First-principles data

TiN(111), with a full layer of O in the places of the next N, and H on one O in three versus methylated amorphous SiO2 (a model of SiOCH), with 2.8 Si-CH3 and 1.4 OH per nm², initial uptake of bis(ethylcyclopentadienyl)ruthenium after the inhibitor butylphosphonic acid (100 Pa; a full layer wherever it stays), precursor at 10 Pa by transition-state theory on optB88-vdW//r2SCAN+rVV10 (no better than guessing on published processes) (remark: r2SCAN+rVV10 missed its lab check on sticking probabilities; first steps on ideal surfaces, not a film's selectivity; one patch of a glass that a learned potential made; the limits are for a further step that takes 1 s or no time; the slab may have a lower form; this approach missed its lab check on selectivity; uptake on oxidised TiN is rough) → log₁₀ of uptake rate on oxidized TiN over SiOCH (lower limit, 150 °C) 2.0, upper limit of log10 of the uptake rate on oxidised TiN over that on SiOCH at 150 °C 14.3